Calculated properties

low-density amorphous InGaZnO4 (5.24 g/cm³), O atom (neighbours Ga at 1.87 Å (which has 4 O), Zn at 1.97 Å (3 O), In at 2.17 Å (5 O), Zn at 2.34 Å (3 O); 2.69 Å from the defect) at interstitial H (charge -1; as H on metal; nearest metals Zn at 1.6 Å, Zn at 1.8 Å, Zn at 3.3 Å, Ga at 3.4 Å and Ga at 3.7 Å) by LAK on r2SCAN geometries (remark: such values missed their lab check; a learned potential made the glass; usually not the lowest form at this charge; the sign means little, as η is near 1) → ¹⁷O quadrupolar coupling constant C_Q 2.28 MHz, EFG tensor asymmetry 0.99